PtNb₂S₆, neutral vacant Nb site in a sheet, 27-site supercell, all Δμ = 0 relative to the elemental phases
functional: MS-B86bl
remark: doubtful: it includes the strain energy of another functional's geometry
formation energy: 6.3 eV

hexagonal Sc₆AgTe₂ in P-62m, #189, neutral antisite Ag on the Te sublattice, cell size N_atoms = 27
functional: HISS
density of states within about 0.4 eV of the Fermi level: 0.744 states/eV per atom

trigonal TaWS₂Se₂ in P3m1, #156, In substituting for W, site fraction 1/4
functional: r²SCAN+D3(BJ)
density of states within about 0.4 eV of the Fermi level: 0.511 states/eV per atom

Mg7YZn5 in C2, Cd substituting for Zn (12-fold site), 1 in 10
functional: HSE06
substitution energy: 0.0 eV

orthorhombic Mg₂HgHf₃Ti₃Ag₃ in Cmm2, #35
functional: rev-vdW-DF2
remark: doubtful: it includes the strain energy of another functional's geometry
formation energy: -0.1 eV per atom

NaCl-type plutonium monoantimonide (001) surface, film thickness 15.3 Å
functional: optB86b-vdW
density of states within about 0.2 eV of the Fermi level: 4.324 states/eV per atom
spin polarisation near the Fermi level: 97.95 %
largest spin moment on one atom: 5.086 μB

cubic V₂W in Fd-3m, #227, Mo substituting for vanadium, site fraction 1/16
functional: PET-OMat-S (machine-learned potential)
substitution energy: 0.6 eV

rhombohedral La₈PtAs₃Te₄ in R-3m, #166, neutral Te self-interstitial, 32-site supercell, all Δμ = 0 relative to the elemental phases
functional: optB88-vdW
remark: doubtful: it includes the strain energy of another functional's geometry
formation energy: -0.6 eV

rhombohedral K₄CoP₂ in R-3m, #166
functional: N12
net magnetic moment: 0.2 μB per atom

chalcopyrite cadmium silicon phosphide
functional: LDA
formation energy: -0.2 eV per atom
measured: formation enthalpy -108.8 kJ/mol

monoclinic MgIrO₄ (001) surface in P2₁/c, #14, film thickness 10.0 Å
functional: LDA
calculated band gap: 0.0 eV

Y2IrRh in P4/mmm, neutral Y-on-Ir antisite, 32-atom cell, from the pure elements
functional: HSE06
remark: doubtful: it includes the strain energy of another functional's geometry
formation energy: 3.0 eV

monoclinic In₅Se₆ in C2/m, #12, Ga substituting for In (site 2 of 3), site fraction 1/15
functional: r2SCAN
density of states within about 0.4 eV of the Fermi level: 0.233 states/eV per atom

triclinic AlGe₁₉Si₄ in P1, #1
functional: mBEEF
calculated widest gap near the Fermi level: 0.515 eV
calculated gap between filled and empty levels: 0.000 eV

KCuTe, thin film exposing the (11-20) face, around 11 Å in thickness, indices relative to the ordered structure's axes, outermost K exchanged for Rb
functional: PBEsol
calculated band gap: 1.2 eV

tetragonal Ti₂Ag in I4/mmm, #139, Pb substituting for Ag, site fraction 1/9
functional: optPBE-vdW
density of states within about 0.4 eV of the Fermi level: 0.908 states/eV per atom

cubic FeCoGaSi in F-43m, #216, neutral vacant Ga site, cell size N_atoms = 32
functional: MS1
density of states within about 0.4 eV of the Fermi level: 0.196 states/eV per atom

triclinic CsH₂N in P1, #1
functional: r2SCAN
lattice constant a: 4.216 Å
lattice constant b: 4.526 Å
lattice constant c: 4.554 Å

hexagonal Sc₂Fe₃Al (10-10) surface in P6₃/mmc, #194, film thickness 4.3 Å
functional: PBEsol+SOC
net magnetic moment: 0.9 μB per atom

trigonal TaNb₃W₂C₃ in P3m1, #156, neutral antisite W on the Nb sublattice (site 3 of 3), cell size N_atoms = 36
functional: PBEsol
density of states within about 0.4 eV of the Fermi level: 0.381 states/eV per atom

tetragonal MnCo₂Ga₄ in P4/mmm, #123
functional: SOGGA11
density of states within about 0.4 eV of the Fermi level: 0.645 states/eV per atom
largest spin moment on one atom: 2.177 μB

cubic HfIr₂Zn (110) surface in Fm-3m, #225, film thickness 8.8 Å
functional: PBEsol
density of states within about 0.2 eV of the Fermi level: 0.459 states/eV per atom

orthorhombic Ti₃Nb₁₃ in Amm2, #38, Hf substituting for Ti (next to 12 Nb and 2 Ti), site fraction 1/6
functional: r²SCAN+SOC
remark: doubtful: it includes the strain energy of another functional's geometry
substitution energy: 0.1 eV

tetragonal Ta₅Mo₃ in I4mm, #107, W substituting for Ta (site 1 of 4), site fraction 1/20
functional: HISS
density of states within about 0.4 eV of the Fermi level: 0.685 states/eV per atom